Simulation summary

Cr₂GaC [P6₃/mmc] by r2SCAN, quasi-harmonic to first order => mean linear thermal expansion at 300 K by r2SCAN 10.0 10⁻⁶/K, mean linear thermal expansion from 300 to 1000 K by r2SCAN 11.13 10⁻⁶/K, mean Grüneisen parameter at 300 K by r2SCAN 1.48, thermal pressure coefficient at 300 K by r2SCAN 4.20 MPa/K
Nb₅Ga₃ [I4/mcm] by G₀W₀@r2SCAN => lifetime of electrons at 2 eV by G0W0 6.7 fs, inelastic mean free path of electrons at 2 eV by G0W0 1.73 nm, inelastic mean free path of electrons at 5 eV by G0W0 0.5 nm, lifetime of holes at 2 eV by G0W0 5.3 fs, inelastic mean free path of holes at 2 eV by G0W0 1.0 nm